tetragonal Mg2ZnNi (space group P4/mmm, #123) by PBEsol => elastic stiffness constant C33 87.66 GPa, elastic stiffness constant C44 75.46 GPa, direction-averaged Drude plasma frequency 6.733 eV, basal-plane Drude plasma energy ħω_p 6.827 eV, Drude ħω_p (c-axis component) 6.541 eV, mean ρ_0 × λ over crystal directions 9.192 10⁻¹⁶ Ω m²